Simulation summary

| compound | symmetry | theory | calculated bandgap [eV] | measured |
|---|---|---|---|---|
| monoclinic LiReBr6 | #12 | DFT-HSE06 | 0.1 | - |
| anatase titania | #141 | DFT-HSE06 | 3.6 | band gap 3.2 eV (anatase, bulk) |
| rhombohedral CeFe3(BO3)4 | #155 | DFT-HSE06 | 2.3 | - |
| orthorhombic Pd2CrSe2 | #72 | DFT-HSE06 | 0.0 | - |
| orthorhombic NH4Sn(HPO4)F | #62 | DFT-HSE06 | 3.7 | - |
| monoclinic TlLaP2S6 | #14 | r²SCAN+rVV10 | 2.8 | - |
| C10H12MnN2O8S2 | P21/c | DFT-HSE06 | 3.8 | - |
| orthorhombic CsPbNpO6 | #74 | DFT-r2SCAN | 1.2 | - |
| monoclinic C5H7N9 | #7 | DFT-HSE06 | 4.8 | - |
| Ac2MnNpO8 | P-1 | DFT-HSE06 | 2.4 | - |
| AuSn4Sb5 | I4/mmm | DFT-HSE06 | 0.0 | - |
| monoclinic ordered CaI1.5Cl0.5 | #12 | DFT-HSE06 | 4.8 | - |
| tetragonal BaMn2Bi2 | #139 | DFT-HSE06 | 0.7 | - |
| Rb2ZnMnF6 | Fm-3m | DFT-HSE06 | 4.9 | - |
| triclinic C14H15ClN2O2S | #2 | DFT-HSE06 | 3.8 | - |
| C6H9NO3 | Pca21 | r²SCAN+rVV10 | 5.0 | - |